Task: estimate the PBEsol result for thallium magnesium trichloride (TlMgCl3) in Pm-3m, cubic.
Answer: total magnetic moment per atom 0.0 Bohr magnetons per atom

Task: estimate the r2SCAN result for YAc2ScO6 in R3.
Answer: total magnetic moment per atom 0.0 Bohr magnetons per atom

Q: What does r2SCAN give for Ti9Sr7P4O16 in Amm2, orthorhombic?
A: The total magnetic moment per atom is 0.0 Bohr magnetons per atom.

Q: What does r2SCAN give for CsNaLi3Cl5 in Pmc21?
A: The total magnetic moment per atom is 0.0 Bohr magnetons per atom.

Q: What does r2SCAN give for Th2SiN4 in Fddd, orthorhombic?
A: The total magnetic moment per atom is 0.0 Bohr magnetons per atom.

Task: estimate the r2SCAN result for AuBaLi6 in R-3m, rhombohedral.
Answer: total magnetic moment per atom 0.1 Bohr magnetons per atom

Q: What does r2SCAN+rVV10 give for Pb2OF2 in C2/c, monoclinic?
A: The total magnetic moment per atom is 0.0 Bohr magnetons per atom.

Q: What does r2SCAN+rVV10 give for Ag2TmAsS4 in Cm, monoclinic (remark: 4f moments left out)?
A: The total magnetic moment per atom is 0.0 Bohr magnetons per atom.

Task: estimate the r2SCAN result for Ni3CuO4 in Pm-3m, cubic.
Answer: total magnetic moment per atom 0.0 Bohr magnetons per atom

Task: estimate the r2SCAN+rVV10 result for B2SO6 in Fdd2, orthorhombic.
Answer: total magnetic moment per atom 0.0 Bohr magnetons per atom

Q: What does r2SCAN give for BaRuRhN in Pmmm?
A: The total magnetic moment per atom is 0.0 Bohr magnetons per atom.

Q: What does r2SCAN give for SrAsH in Cmcm?
A: The total magnetic moment per atom is 0.0 Bohr magnetons per atom.